Simulation summary

Within PET-OMAD-S (machine-learned potential), InVC2 (R3m) (ε_biax = +4.5% in the (11-20) plane) is found to have a volume of 14.3 Å³ per atom.
MgZn4CdO6 (P3m1) (+1.6% biaxial (0001) strain at constant perpendicular cell length) was studied in HSE06@PBE, where its theoretical band gap equals 1.89 eV.
Within rev-vdW-DF2, PbCdBr4 (P2/m) is found to have a mean electron mass of 0.68 electron masses.
Within PBE+D3(BJ), Al3PAs2 (P3m1) is found to have a mean electron mass of 0.32 electron masses.
Within DFT-HSE06, a 2D sheet of Sn3S2Se4 (strained +1.6% along both in-plane axes) (remark: doubtful) is found to have an ionization potential of 6.63 eV.
Within DFT-PBE, PtGe2 (Pnnm) (+1% biaxial strain in the (100) plane) is found to have a density of states within about 0.2 eV of the Fermi level of 0.382 states/eV per atom, an energy relative to the unstrained cell of 1.511 meV/atom and a mean in-plane stress, positive in tension of 1.239 GPa.
HfPdSi (Pnma) was studied in DFT-PBE (remark: without LO-TO splitting), where its top optical phonon equals 349 cm⁻¹.
ZnSiO3 (Imm2) (uniaxial strain ε = -1% along [010]) was studied in DFT-PBE, where its hole mass (harmonic mean over directions) equals 0.967 m_e, its energy relative to the unstrained cell equals 0.857 meV/atom and its uniaxial stress, positive in tension equals -2.679 GPa.
Within DFT-r2SCAN, Cs2NaLaCl6 (P4/mmm) (P = 8 GPa) (remark: doubtful) is found to have a hole mass (harmonic mean over directions) of 3.471 m_e.
Within PBE+U, Sr2GdMoO6 (P21/c) is found to have a volume of 14.6 Å³ per atom.
Pb2GeSe3 (P-3m1) was studied in PET-OMAD-S (machine-learned potential), where its volume equals 26.0 Å³ per atom.
Cs2Au2Br3Cl3 (Fmm2) was studied in PET-OMAD-S (machine-learned potential), where its lowest optical phonon at the zone centre (negative if imaginary) equals 21.22 cm⁻¹.